First-principles data

Calculations on a free-standing (-111) film of 6 cation layers cut from monoclinic (P21/c) ZrO2 (bare, doped with 1 Ce for Zr per 44 Å² cell, dopants in the outermost cation layer) with one-shot HSE06 on r2SCAN+rVV10 orbitals and geometries (remark: the same calculation in r2SCAN+rVV10 missed its lab check) yield an E_seg(Ce) vs. slab center, negative means segregation is favored of -0.919 eV per Ce.

With DFT-r2SCAN, we obtain for Fe on Ga's site at the Sb core of the 30° Shockley partial in GaSb [F-43m] (Burgers vector 1/6⟨112⟩, line along ⟨110⟩, glide plane (111), core structure: glide set, with its core atoms paired along the line, one defect per 17.3 Å of line) (remark: this method missed its lab check in Si; includes the potential of a charged line, which depends on the cell) a binding energy to the dislocation (positive = attractive) at a Fermi level 0.09 eV above the VBM of 0.40 eV and a binding energy to the dislocation (positive = attractive) at a Fermi level 0.36 eV above the VBM of 0.44 eV.

Calculations on adsorbed Ru(CO)₄ on Ru(0001) with preadsorbed H at 9.8 atoms/nm² (in-plane cell area 1.02 nm²) with optB88-vdW//rev-vdW-DF2 (remark: the same calculation in rev-vdW-DF2 missed its lab check on clean surfaces; a ligand is bound by another atom than usual; it may split as it lands; an adsorbed state may be short-lived) yield a weakening of adsorption relative to the clean surface (positive if weaker) of 0.48 eV.

With DFT-r2SCAN, we obtain for phosphorus at the asymmetric Σ9 (111)/(1̄1̄5)[11̄0] tilt boundary in face-centered cubic copper (solute on the Cu site 1.6 Å away from the interface plane, boundary area of 1.00 nm² per solute atom) (remark: this method missed its lab check) an impurity segregation energy with respect to the substitutional position in bulk Cu (negative = attractive) of -0.36 eV.

Calculations on Pt substituting for Bi (Pt_Bi) in rhombohedral dibismuth triselenide [R3̄m, No. 166] (using elemental reference phases for the atomic chemical potentials) with r2SCAN+rVV10 with HSE06 band edges (remark: not checked against measurements) yield a midgap formation energy of 1.15 eV and a stable charge state q at midgap EF of 1 e.

With PBEsol on r2SCAN geometries, we obtain for La substituting for Al (La_Al) in Ni₂Al₃ [P3̄m1, No. 164] (most favorable crystallographically distinct site, rich conditions limited only by the pure elements or spontaneous vacancies, no other intermetallics or compounds included) (remark: not checked against measurements) a dissolution energy of La from bulk La (Ni-rich) of 1.41 eV and a dissolution energy of La from bulk La (Al-rich) of 2.45 eV.

Calculations on acid hydrolysis of the Ge–Si bond in the SiGe cluster model GeH₃-SiH₃ by aqueous H₃O⁺ (with 3 extra water molecules treated explicitly, 1 mol L⁻¹ etchant, direct pathway involving no adduct) with PBE0-D3(BJ)/SMD//B3LYP-D4 (remark: this method missed its lab check) yield a Gibbs free energy of association of the separated reactants into the reactant complex at 25 °C of 30.5 kJ mol⁻¹, a Gibbs energy at 25 °C of the activated complex (formation of Ge–O, rupture of Ge–Si, 2 hydrogen transfers) taking the separated reactants as zero of 195.3 kJ mol⁻¹ and a Gibbs energy ΔG of the post-reactive complex relative to the reactants at infinite separation (25 °C) of 37.6 kJ mol⁻¹.

With DFT-HSE06, we obtain for Co substituting for Mg (Co_Mg) in magnesium monoxide (MgO) (charge -1, spin 1, about Oh symmetry, nucleus: O with 5 Mg at 2.01 to 2.08 Å and 1 Co at 2.21 Å, 2.21 Å from the atom with the most spin, mean of 6 alike) a ¹⁷O hyperfine coupling (Axx + Ayy + Azz)/3 of -15.1 MHz, an anisotropic ¹⁷O hyperfine coupling constant b (A∥ = a + 2b) of -2.55 MHz, a ¹⁷O quadrupole coupling constant of -0.51 MHz, a quadrupolar asymmetry parameter ηQ of 0.00, a net unpaired spin inside the atomic Voronoi polyhedron of 0.017 electrons and a spin-up minus spin-down s occupation in the atom's PAW sphere of 0.003 electrons.

With TASK, we obtain for an As vacancy near the interface of Al2O3 on cation-terminated In0.5Ga0.5As(001) (7.9 Å into the In0.5Ga0.5As from interface 1, the upper cation-terminated (001) face of In0.5Ga0.5As against Al2O3, at a site bonded to 2 Ga + 2 In) (remark: one site in one model; the defect moves or rebonds away from this site; not converged with the cell's size; the same calculation in HSE06 missed its lab check) an effective correlation energy U for defect charge q = -2 of -0.16 eV.

With r2SCAN ΔSCF on r2SCAN+rVV10 geometries, we obtain for a Ge atom (bonded to 4 Cl, and to Ir of the surface) of intact adsorbed GeCl4 on adsorbate-free Ir(111) (adsorbed at an areal density of 0.98/nm²) (remark: not checked against measurements; partly dissociated, with a bond stretched by over 18%; a 3p hole stands in for the 3d one; at best metastable, as a reacted form is lower) a work-function-corrected Ge 3d5/2 binding energy shift vs. Ge with 4 bonded Cl neighbours in GeCl₄ vapour (Φ of the adsorbate-free surface added) of -3.64 eV, a germanium 3d5/2 chemical shift (initial-state part, relative to germanium bonded to 4 Cl in GeCl₄ vapour, after adding the work function of the surface without adsorbates) of -0.70 eV and a final-state (FS) term of the Ge 3d5/2 CLS (ref. Ge bound to 4 Cl in GeCl₄ gas, adsorbate-free surface WF added) of -2.94 eV.

With r2SCAN+rVV10, we obtain for the band of the scissor of CH2 bonded to C and N (mixed with the antisymmetric deformation of CH3 bonded to C; 2 modes per cell) at the reacting site before the step O-SiH2(NEt2)* + H2O → O-SiH2(OH)* + HNEt2 (earlier: SiH2(NEt2)2 binds at O-H and loses NEt2 as HNEt2) on amorphous InGaZnO4 with 6.9 OH per nm² (1.2 nm² cell) (remark: such values missed their lab check in r2SCAN+rVV10; one small patch, and a learned potential made the glass) an intensity-weighted centroid of the harmonic frequencies of 1492 cm-1 and an ω_harm (D in place of H) of 1084 cm-1.

Calculations on an In atom (with a share of the trapped electrons; neighbours O at 2.19, 2.22, 2.26 and 2.27 Å; nearest metal In at 2.85 Å; 2.15 Å from the defect) at an O vacancy (charge 0; the missing O was bonded to 3 In and 1 Zn; nearest metals In at 2.0 Å, In at 2.1 Å, In at 2.5 Å, Zn at 2.8 Å and In at 3.0 Å) in non-crystalline In-Zn oxide of metal composition In:Zn = 2:1 with r2SCAN ΔSCF (remark: not checked against measurements; a learned potential made the glass; it may ionize in a larger cell) yield an EB(In 3d) − ⟨EB(In 3d, defect-free film)⟩ of -0.27 eV.

With r2SCAN+rVV10, we obtain for the etch step (*N)3SiF + HF(g) → (*N)2SiF2 + *NH (HF breaking the Si-N back bond) on β-Si3N4(10-10) with 4.5 NH2 and 4.5 NH per nm² (1.32 nm² cell) a Si-F distance at the transition state (a bond that the reaction forms) of 2.28 Å, a N-H distance at the transition state (a bond that the reaction forms) of 1.14 Å, a scissile F–H bond length in the transition structure of 1.30 Å, a scissile Si–N bond length in the transition structure of 1.91 Å and a lower limit of the transition-state imaginary vibrational frequency of 360 cm-1.

Calculations on the etch step ClF3(g) → ClF2 (near the surface, with no covalent bond to it) + F (on 3 Mo), where the ClF2 is held as an anion (ClF3 breaking its Cl-F bond) on monolayer MoS₂ with top-side S vacancies at one per 16 top S sites (simulation cell of 1.40 nm²) with r2SCAN+rVV10 yield a zero-point energy correction to the adsorption energy prior to reaction of 0 eV and a ZPE(product) − ZPE(separated reactants) of 0.00 eV.

With optB88-vdW//rev-vdW-DF2, we obtain for CH₃CH₂O adsorbed on ethylbenzene-precovered Mo(110) (1.7 PhEt/nm²) (1.75 nm² cell, PhEt: ethylbenzene) (remark: the same calculation in rev-vdW-DF2 missed its lab check on clean surfaces; the search may have missed a lower arrangement of the layer; the clean surface's cell may differ in width) a weakening of adsorption relative to the clean surface (positive if weaker) of 0.15 eV.

With r2SCAN+rVV10, we obtain for the band of the Si-H stretch of SiH bonded to three Si (one mode per cell) at the reacting site after the step Si2H5* → SiH* + SiH4(g) (at two bonded surface atoms (Si-Si2H5 and Si-H)) on Si(110) covered with hydrogen except at the reacting site (in-plane cell area of 1.3 nm²) (remark: not checked against measurements; the product may have lower forms) an IIR per cell (E ⊥ surface) of 5.1 km/mol.

Calculations on Be on Ca's site in CaF2 [Fm-3m] with DFT-r2SCAN yield a nearest-neighbour Be–F distance, charge state 0 of 1.57 Å, a displacement of Be from the lattice site in charge state 0 of 1.03 Å, a nearest-neighbour Be–F distance, charge state -2 of 1.56 Å and a displacement of Be from the lattice site in charge state -2 of 1.25 Å.

Calculations on Al on Ge's site next to S on Ge's site in diamond-cubic Ge [Fd-3m] (at the measured lattice, charge 0, spin 1/2, about C3v symmetry, nucleus: Ge with 4 Ge at 2.45 Å, 3.92 Å from the atom with the most spin, mean of 6 alike) with DFT-HSE06 (remark: the cell is far too small for this state; sensitive to the k-mesh; rough, as it's sensitive to the k-mesh; the isotropic part lacks core polarization) yield an isotropic ⁷³Ge hyperfine constant of -19.1 MHz and a b(⁷³Ge) (hyperfine tensor with A∥ = a + 2b) of -0.53 MHz.

With HSE06 on r2SCAN geometries, we obtain for an O atom (bonded to 3 Ga; 2.88 Å from the defect) at an O vacancy with one H 4.0 Å away (charge +1; as H on metal; the missing O was bonded to 3 Ga; the metals nearest to the vacant site are Ga at 1.7 Å, Ga at 2.1 Å, Ga at 2.4 Å, Ga at 3.0 Å and Ga at 3.4 Å) in non-crystalline Ga-Zn oxide of metal composition Ga:Zn = 5:1 (remark: such values missed their lab check; a learned potential made the glass; includes a lasting rearrangement of the glass) a ¹⁷O quadrupolar coupling constant C_Q of 5.85 MHz.

With r2SCAN+rVV10, we obtain for the reaction Si-O + NH3 → Si-NH2 + H-O of one molecule with one Si-O bond in TiSi₂O₆ in non-crystalline form (in the product, attacked Si[4O] on a representative 1.6 Å bond, leaving O[1Si, 2Ti] at 100° and 151° to the bond) (remark: a learned potential made the glass; other bonds change too; the attacked bond doesn't fully break) a separation between the Si under attack and the departing O of 1.87 Å, a d(Si–N) between the attacked atom and the N from the molecule of 1.81 Å, a separation of the migrating hydrogen from the molecule-derived nitrogen of 2.30 Å and a distance of the transferred hydrogen atom from the leaving oxygen atom of 0.98 Å.

Calculations on an In atom (bonded to 5 O; 3.81 Å from the defect) at an O vacancy (charge +2; the missing O was bonded to 3 In and 1 Zn; nearest metals In at 2.2 Å, In at 2.3 Å, Zn at 2.7 Å, In at 2.7 Å and In at 3.4 Å) in amorphous In-Zn oxide (In:Zn = 5:1) with LAK on r2SCAN geometries (remark: such values missed their lab check, which had only other elements; a learned potential made the glass; the sign means little, as η is near 1) yield a C_Q (e²qQ/h) of ¹¹⁵In of 172 MHz.

With r2SCAN ΔSCF, we obtain for the Mg-H pair (Mg_Ti–Hᵢ) in rutile (titanium(IV) oxide) (charge -1, atom: Mg with 6 O at 2.02 to 2.07 Å, part of the defect) (remark: such values missed their lab check, which had only other elements; the frozen core may make Mg's shifts 10 to 20% too large) a Mg 2p XPS chemical shift vs. Mg on the Ti site (q = -2) of 0.04 eV, an initial-state Mg 2p binding-energy shift with respect to the Mg_Ti defect with charge -2 of 0.01 eV and a final-state relaxation contribution to the Mg 2p BE shift (reference: Mg on the Ti sublattice at charge -2) of 0.03 eV.

With HSE06-D3(BJ)//r2SCAN+rVV10, we obtain for the reaction Mg* + 2 Cl* + Hdmae(g) → Mg vacancy + MgCl(dmae)(g) + HCl(g) (dmae = 2-dimethylaminoethoxide) at a top Mg atom (originally bonded to 5 Cl) on MgCl₂ (101̄4) (surface area of 1.56 nm² per cell) (remark: r2SCAN+rVV10 missed its lab check on which materials etch) an overall energy of reaction per atom etched of 3.49 eV.

Calculations on intergranular diffusion of Ca along the Σ5 (310)[001] symmetrical tilt boundary in fcc Rh with DFT-PBEsol (remark: the same calculation in r2SCAN missed its lab check) yield a relative energy of substitutional Ca, referenced to the most stable Ca state there of 0.00 eV, an energy of the Ca–vacancy complex on Rh sites above the most stable Ca configuration there of 0.68 eV and a ΔE of the Ca interstitial or interstitialcy vs. the most stable Ca configuration there of 0.94 eV.

Calculations on an N atom (in C5H15N2Sn; bonded to 2 C and Sn, and to Zn of the surface) of the adsorbed product of the step O-H* + SnMe(NMe2)3 → O-SnMe(NMe2)2* + HNMe2 on (0001)-oriented wurtzite-phase ZnO, surface-hydroxylated to 5.6 bridging OH groups/nm² (adsorbed at an areal density of 0.92/nm²) with r2SCAN on r2SCAN+rVV10 geometries (remark: the slab has an unscreened polarization field; the product may have lower forms) yield a Bader atomic charge q(N) in the electronic ground state of -1.22 e, a net Bader charge of the core-ionized nitrogen atom, core-hole charge included of -1.19 e and a screening electrons gained by the adsorbate with the core hole (Bader count, which overstates charge transfer) of 0.28.

With optB88-vdW//rev-vdW-DF2, we obtain for HI on the Al/Ni-terminated (110) surface of NiAl at an initial I coverage of 7.5 atoms nm⁻² (in-plane cell area 0.94 nm²) (remark: the same calculation in rev-vdW-DF2 missed its lab check on clean surfaces) a surface binding energy of the adsorbate, Eb (negative if bound) of -0.36 eV.

Calculations on a Hf atom (bonded to 1 H at 1.91 Å and 6 O at 2.04 to 2.19 Å; bonded to the added H; 3.3 Å into the amorphous HfO2 from the interface) at interstitial H (charge -1; 3.5 Å into the amorphous HfO2 from the interface) in a stack of a-HfO₂/a-Al₂O₃ stack with r2SCAN ΔSCF on HSE06 geometries (remark: atoms' shifts narrowly missed their lab check; one small model of the interface; includes a wider rearrangement of the stack; the frozen core made Hf's shifts 21% too large in test molecules) yield a ΔBE(Hf 4f) vs. the interior mean of defect-free amorphous HfO₂ of -0.55 eV.

Calculations on the etch step *Ga + *AsH2 + HCl(g) → *Ga-Cl + AsH3(g) (HCl turning AsH2 into AsH3; once the site has reacted with 2 HCl) on unpassivated GaAs(110) surface (simulation cell of 1.35 nm²) with r2SCAN+rVV10 yield a new Ga-Cl bond length in the product of 2.21 Å.

Calculations on the P-O pair (P_Ge–Oᵢ) in zincblende Si₀.₅Ge₀.₅ (an ordered alloy, charge -1, C2v symmetry, local vibrational mode: the 2nd highest of 8) with PBEsol at r2SCAN's lattice yield an ω_harm (64-site cell, 1 k-point) of 549 cm-1.

With DFT (LDA), we obtain for the Ruddlesden-Popper phase Sr₅Ti₄O₁₃ with 1 K-for-Sr and 1 Ta-for-Ti substitutions per 2 formula units (lowest-energy arrangement found, stress-free, in C2, axes from the undistorted RP structure with a ≤ b) (remark: not checked against measurements; the cell is polar, so this may be a frozen ferroelectric's response; includes local shifts around the defects) a polarization estimated from nominal ionic charges of 4.5 μC/cm2.

Calculations on cobalt monosilicide (CoSi) [P2₁3, No. 198] (B20 structure, tension along [111], transverse stresses relaxed) with DFT-r2SCAN yield an energy relative to the unstrained structure at 1% tensile strain of 1.0 meV atom⁻¹, an energy relative to the unstrained structure at 2.5% tensile strain of 6.4 meV atom⁻¹, an energy relative to the unstrained structure at 5% tensile strain of 24.4 meV atom⁻¹, an energy relative to the unstrained structure at 7.5% tensile strain of 51.9 meV atom⁻¹, an energy relative to the unstrained structure at 10% tensile strain of 86.6 meV atom⁻¹ and an energy relative to the unstrained structure at 12.5% tensile strain of 126.8 meV atom⁻¹.

Calculations on a freestanding ZrO₂ membrane with (110) faces and 8 cation layers, derived from the cubic Fm-3m polymorph (3 H₂O adsorbed on each surface per 36 Å² cell) with r2SCAN+rVV10 (remark: not checked against measurements; the film left that phase as it relaxed, and what it became depends on the search) yield an excess in-plane normal force per unit width per face perpendicular to the 5.08 Å cell edge (positive in tension) of -5.06 N/m and a magnitude of the excess shear stress per face along the 5.08 Å cell edge of 0.09 N/m.